Computed values

- MgCd2CoO4 in Cm, -4.5% uniaxial strain along [001], other dimensions held: DFT (PBEsol) average nearest-neighbor distance ⟨dNN⟩ 1.992 angstrom, shortest Cd–X distance (X in the first shell) 2.120 angstrom, longest Cd bond length in the first coordination shell 2.217 angstrom
- PbSnO3 in Pm-3m, cubic, at the lattice parameters of PbTiO3: DFT (r2SCAN) average nearest-neighbor distance ⟨dNN⟩ 2.131 angstrom, average of the 6 shortest interatomic distances from the Sn site 1.968 angstrom
- NbW3Se8 in Pmm2, orthorhombic, uniaxially strained by -3% along [100], zero transverse strain: r²SCAN+D3(BJ) average nearest-neighbor distance ⟨dNN⟩ 2.525 angstrom, shortest Se–X distance (X in the first shell) 2.521 angstrom, longest Se bond length in the first coordination shell 2.586 angstrom
- Mg4ZnO5 in I4/m, tetragonal, +2% biaxial (001) strain at constant perpendicular cell length: DFT (PBEsol) average nearest-neighbor distance ⟨dNN⟩ 2.110 angstrom, shortest Zn–X distance (X in the first shell) 2.110 angstrom, longest Zn bond length in the first coordination shell 2.186 angstrom
- WMoO6, sheet, biaxial strain ε∥ = +0.75%: DFT (PBE) average nearest-neighbor distance ⟨dNN⟩ 1.809 angstrom, z_max − z_min of the atomic positions 6.429 angstrom, shortest Mo–X distance (X in the first shell) 1.673 angstrom, longest Mo bond length in the first coordination shell 1.673 angstrom
- GeO2 in P41212: DFT (LDA) (remark: doubtful) average nearest-neighbor distance ⟨dNN⟩ 1.746 angstrom, cell parameter a 4.829 angstrom; vs measured: a = 4.99, c = 7.06 Å (α-cristobalite type)
- IrPt in Pm-3m, cubic, at the lattice parameters of CoPt: DFT (PBEsol) average nearest-neighbor distance ⟨dNN⟩ 2.570 angstrom, average of the 8 shortest interatomic distances from the Ir site 2.570 angstrom
- BaCaCu2Si2 in Pmm2, orthorhombic, at the lattice parameters of BaCaAu2Si2: DFT (PBEsol) average nearest-neighbor distance ⟨dNN⟩ 2.699 angstrom, average of the 3 shortest interatomic distances from the Cu site 2.474 angstrom
- CdMnO2 in R-3m, rhombohedral, +2.4% biaxial (0001) strain at constant perpendicular cell length: DFT (PBE) average nearest-neighbor distance ⟨dNN⟩ 2.313 angstrom, shortest Mn–X distance (X in the first shell) 2.274 angstrom, longest Mn bond length in the first coordination shell 2.274 angstrom
- TiSiO4 in Cc, monoclinic, at the lattice parameters of GeSiO4: DFT (PBE) average nearest-neighbor distance ⟨dNN⟩ 1.691 angstrom, average of the 4 shortest interatomic distances from the Ti site 1.817 angstrom
- Zr2Ni2GeSi in Pmn21, orthorhombic, at the lattice parameters of Ti2Ni2GeSi: DFT (LDA) average nearest-neighbor distance ⟨dNN⟩ 2.363 angstrom, mean first-shell distance at the Zr site 2.778 angstrom
- WMo7N8 in P-6m2, hexagonal, uniaxially strained by +1% along [0001], zero transverse strain: DFT (PBEsol) average nearest-neighbor distance ⟨dNN⟩ 2.150 angstrom, shortest N–X distance (X in the first shell) 2.125 angstrom, longest N bond length in the first coordination shell 2.242 angstrom
- Ba2BiTaO6 in Pmm2, orthorhombic, +4.5% biaxial (100) strain at constant perpendicular cell length: DFT (PBE) average nearest-neighbor distance ⟨dNN⟩ 2.146 angstrom, shortest Bi–X distance (X in the first shell) 2.183 angstrom, longest Bi bond length in the first coordination shell 2.585 angstrom
- Ti2CN in Pmm2, +1.6% uniaxial strain along [010], other dimensions held: DFT (r2SCAN) average nearest-neighbor distance ⟨dNN⟩ 2.179 angstrom, shortest C–X distance (X in the first shell) 2.175 angstrom, longest C bond length in the first coordination shell 2.198 angstrom
- Ca2Si3C in R32, rhombohedral, uniaxially strained by +2.4% along [1-100], zero transverse strain: DFT (PBE) average nearest-neighbor distance ⟨dNN⟩ 2.315 angstrom, shortest Si–X distance (X in the first shell) 1.976 angstrom, longest Si bond length in the first coordination shell 1.985 angstrom
- GaSc4Al2N7 in I4mm, tetragonal, +2.25% biaxial (110) strain at constant perpendicular cell length: DFT (PBE) average nearest-neighbor distance ⟨dNN⟩ 2.109 angstrom, shortest N–X distance (X in the first shell) 1.994 angstrom, longest N bond length in the first coordination shell 2.449 angstrom
- Sb2Se2Te, sheet, biaxial strain ε∥ = +3%: DFT (r2SCAN) average nearest-neighbor distance ⟨dNN⟩ 2.909 angstrom, z_max − z_min of the atomic positions 6.937 angstrom, shortest Se–X distance (X in the first shell) 2.841 angstrom, longest Se bond length in the first coordination shell 2.841 angstrom
- Na2GeO2 in P212121, orthorhombic, at the lattice parameters of Na2SnO2: DFT (PBEsol) average nearest-neighbor distance ⟨dNN⟩ 2.060 angstrom, average of the 3 shortest interatomic distances from the Ge site 1.885 angstrom
- SiC in P3m1, trigonal, +3% biaxial (10-10) strain at constant perpendicular cell length: DFT (PBE) average nearest-neighbor distance ⟨dNN⟩ 1.916 angstrom, shortest Si–X distance (X in the first shell) 1.915 angstrom, longest Si bond length in the first coordination shell 1.959 angstrom
- AuI, sheet: DFT (PBE) (remark: doubtful) average nearest-neighbor distance ⟨dNN⟩ 2.651 angstrom, cell parameter a 5.989 angstrom, unit-cell edge length b 6.791 angstrom, average of the 2 shortest interatomic distances from the I site 2.651 angstrom
- TaNbCo4 in P-3m1, trigonal, +2% biaxial (0001) strain at constant perpendicular cell length: DFT (PBE) average nearest-neighbor distance ⟨dNN⟩ 2.523 angstrom, shortest Co–X distance (X in the first shell) 2.391 angstrom, longest Co bond length in the first coordination shell 2.470 angstrom
- Sc2AlBiO6 in R3, rhombohedral, +2% biaxial (0001) strain at constant perpendicular cell length: DFT (PBEsol) average nearest-neighbor distance ⟨dNN⟩ 2.037 angstrom, shortest Bi–X distance (X in the first shell) 2.349 angstrom, longest Bi bond length in the first coordination shell 2.458 angstrom
- AlBAs2 in R3m, rhombohedral, at the lattice parameters of AlBP2: DFT (r2SCAN) average nearest-neighbor distance ⟨dNN⟩ 2.099 angstrom, mean first-shell distance at the As site 2.142 angstrom
- CsCdBr3 in Pm-3m, cubic, at the lattice parameters of CsPbBr3: DFT (r2SCAN) average nearest-neighbor distance ⟨dNN⟩ 3.213 angstrom, average of the 6 shortest interatomic distances from the Cd site 2.967 angstrom
- Co2ZrSi2 in I4/mmm, tetragonal, uniaxially strained by +3% along [001], zero transverse strain: DFT (PBEsol) average nearest-neighbor distance ⟨dNN⟩ 2.375 angstrom, shortest Zr–X distance (X in the first shell) 2.886 angstrom, longest Zr bond length in the first coordination shell 3.092 angstrom
- Hf3Ti2N5 in R-3m, -2.25% biaxial strain in the (0001) plane, other dimensions held: DFT (PBEsol) average nearest-neighbor distance ⟨dNN⟩ 2.151 angstrom, shortest N–X distance (X in the first shell) 2.101 angstrom, longest N bond length in the first coordination shell 2.202 angstrom
- GeHf2O6 in C2, monoclinic, +3.6% biaxial (100) strain at constant perpendicular cell length: DFT (PBE) average nearest-neighbor distance ⟨dNN⟩ 1.849 angstrom, shortest O–X distance (X in the first shell) 1.764 angstrom, longest O bond length in the first coordination shell 1.966 angstrom
- Ca4Sc2Mn2O11 in P4/mmm, tetragonal, at the lattice parameters of Ca4Al2Mn2O11: DFT (PBE) average nearest-neighbor distance ⟨dNN⟩ 1.993 angstrom, average of the 5 shortest interatomic distances from the Sc site 1.916 angstrom
- Sn3PbO4, sheet, uniaxial strain εyy = -1.6%, y in-plane and ⊥ shortest lattice vector: DFT (PBEsol) average nearest-neighbor distance ⟨dNN⟩ 2.214 angstrom, z_max − z_min of the atomic positions 2.465 angstrom, shortest Pb–X distance (X in the first shell) 2.320 angstrom, longest Pb bond length in the first coordination shell 2.320 angstrom, lateral strain ε_lat (in-plane) 0.016 %
- CuAl5 in R-3c, rhombohedral, at the lattice parameters of MoAl5: DFT (PBE) average nearest-neighbor distance ⟨dNN⟩ 2.737 angstrom, average of the 12 shortest interatomic distances from the Cu site 2.796 angstrom
- AuGaI4 in C2/m, monoclinic, under 3 GPa pressure: PBE+D3(BJ) (remark: doubtful) average nearest-neighbor distance ⟨dNN⟩ 2.624 angstrom
- MgFeClBr3, sheet, uniaxially strained in-plane by +4%, normal to a shortest lattice vector, remaining dimensions unchanged: DFT (PBEsol) average nearest-neighbor distance ⟨dNN⟩ 2.555 angstrom, z_max − z_min of the atomic positions 2.956 angstrom, shortest Fe–X distance (X in the first shell) 2.534 angstrom, longest Fe bond length in the first coordination shell 2.621 angstrom